First-principles data

bare NiAl(110), I atom (bonded to 2 Ni and Al of the surface) of reacted HI (split into I (on Al and Ni) and H (on Ni)), coverage 1.08 per nm² by r2SCAN+rVV10 (remark: other products may be lower) => bond length I-Ni (to the surface) 2.66 Å, bond length I-Al (to the surface) 2.89 Å, height above the adsorbate-free surface's top heavy atom 2.1 Å